Simulation summary

With DFT-LDA, we obtain for Ge1 O6 Pb1 Ti2 (P4mm) (remark: doubtful: it includes the strain energy of another functional's geometry) an E_form of -2.6 eV atom⁻¹.

Calculations on As4 Si3 (P63/m) with GGA-PBEsol yield an E_form of 0.2 eV atom⁻¹.